DFT results

formula & symmetry & method & high-frequency dielectric constant (HSE06) & experiment \\
\hline
SnLu$_{2}$O$_{5}$ & Cmcm, #63 & HSE06, on the structure from r2SCAN+rVV10 & 3.40 & - \\
MnTeO$_{3}$ & Pnma, #62 & HSE06, on the structure from r2SCAN+U & 4.48 & - \\
SnSb4O12 & Pbcn & HSE06, on the structure from r2SCAN & 3.19 & - \\
HfCu$_{4}$Te$_{4}$ & I-42m, #121 & HSE06, on the structure from r2SCAN+rVV10 & 8.54 & - \\
monoclinic HfO2 & P21/c & HSE06, on the structure from r2SCAN & 4.27 & HfO2 (phase not stated): electronic permittivity 4 (from refractive index squared) \\
AsPO$_{5}$ & P2$_{1}$2$_{1}$2$_{1}$, #19 & HSE06, on the structure from r2SCAN+rVV10 & 2.97 & - \\
HfSi2O6 & C2/c & HSE06, on the structure from r2SCAN & 2.83 & - \\
ZnInAsTe & R3m & HSE06, on the structure from r2SCANh & 9.42 & - \\